formula; space group; system; theory; remark; result
Cs2SbAs; P212121; temperature: 300; Boltzmann equation in r2SCAN+rVV10; -; "average κ_lat (r2SCAN+vdW, 300 K) 0.28 W m-1 K-1; smallest principal value of the lattice thermal conductivity tensor at 300 K from the Boltzmann transport equation with r²SCAN 0.21 W m-1 K-1; κ_L anisotropy (max/min) at 300 K from the r²SCAN phonon BTE 1.83; average relative linewidth ⟨Γ/ω⟩ at 300 K from the r2SCAN phonon Boltzmann equation 5.10 %; off-diagonal share of the lattice thermal conductivity at 300 K from r2SCAN Boltzmann transport 38.00 %"
Cs2Rb3KTa2O8; R3, no. 146; -; r²SCAN; without LO-TO splitting; highest phonon wavenumber at q = 0 (without LO–TO splitting) 841 1/cm
BaZnSnBi intermetallic; I4/mmm, no. 139; -; r2SCAN+rVV10; -; "G-modulus 19 GPa; Young's modulus E 49 GPa"
calcium vanadium oxide (CaVO3); Pnma, no. 62; -; r2SCAN+U; the magnetic order is undecided; "max. atomic moment 0.72 μB; magnetisation μ_0M 0.17 T; energetic preference for ferromagnetism over the lowest-lying alternative ordering 0.0 meV per magnetic atom"